Calculated properties

r2SCAN molecular dynamics predicts that one impact of a neutral 25 eV Ar atom on Si(100)-(2×1), with one H on each dimer atom, after 3.4 exchanges per nm² of H for F (incident along the normal, on a line that passes 1.44 Å from F 1.5 Å above the top and 1.75 Å from Si at the top, slab at 0 K, depths below the host's highest atom, negative above it) (remark: one trajectory, not a mean) has a kinetic energy of the target slab 284.9 fs into the simulation of 6.88 eV and a kinetic energy of the target slab 325.4 fs into the simulation of 6.10 eV.
r2SCAN molecular dynamics gives one impact of a neutral 50 eV Ar atom on rearranged form of amorphous Al2O3 with F (incident along the normal, aimed at a point 0.1 Å from the middle of the widest gap between the top atoms, on a line that passes 0.39 Å from Al 1.4 Å below the top and 1.55 Å from O 0.9 Å below the top, slab at 0 K, depths below the host's highest atom, negative above it) (remark: one trajectory, not a mean; a learned potential made the glass) a kinetic energy of the target slab 0.8 fs into the simulation of 0.00 eV, a kinetic energy of the target slab 5 fs into the simulation of 0.00 eV, a kinetic energy of the target slab 9.2 fs into the simulation of 0.00 eV, a kinetic energy of the target slab 13.4 fs into the simulation of 0.09 eV, a kinetic energy of the target slab 18.6 fs into the simulation of 5.87 eV and a kinetic energy of the target slab 19.6 fs into the simulation of 10.80 eV.